formula, space group, method, result
K2AgMoBr6, R-3m, r2SCAN+U+rVV10, "electrons per atom (filled shells, Br 4p) 5.5; band centre from the valence band top (filled shells, Br 4p) -2.11 eV"
orthorhombic Ir₂Mg₈Ru, "Immm, orthorhombic", r2SCAN meta-GGA, colour CIELAB (L*) 81; colour CIELAB (a*) -2; colour CIELAB (b*) 2; colour CIELAB (C*) 3
orthorhombic Sc₂SrTe₄, "Pnma, orthorhombic", r2SCAN+rVV10, nearest neighbours (Sc–Te) 2.89 Å; nearest neighbours (Sr–Te) 3.37 Å
tetragonal GaMg₂Ru₂, "P4/mbm, tetragonal", r2SCAN meta-GGA, magnetisation 0.21 T; spin polarisation at Fermi level -30 %